First-principles data

K2PdH3Cl [Amm2] by PBEsol -> softest optical mode frequency at q = 0 (negative if unstable) 85.36 cm^-1, relative permittivity εr (electronic contribution, averaged over directions) 3.404, strong-absorption onset (α = 10 μm⁻¹) 2.440 eV, reflectance (589 nm) 15.49 %, refractive index at 589 nm 2.298, k at 589 nm 0.005
PbFI, sheet, uniaxial strain of +2% in the sheet plane, transverse to the shortest primitive vector by LDA -> softest optical mode frequency at q = 0 (negative if unstable) 42.34 cm^-1